Calculated properties

crystal	symmetry	method	density of states N(E) averaged over approximately EF ± 0.4 eV [states/eV per atom]	spin polarization around the Fermi energy [%]	Voigt–Reuss–Hill shear modulus [GPa]	aggregate Young's modulus Y (VRH) [GPa]	largest local magnetic moment (spin contribution) [Bohr magnetons]	Poisson's ratio (Hill)
Fe4Pt2Pd5Ni5	Cm	GGA-PBEsol	0.941	-56.99	92.56	243.1	3.180	0.313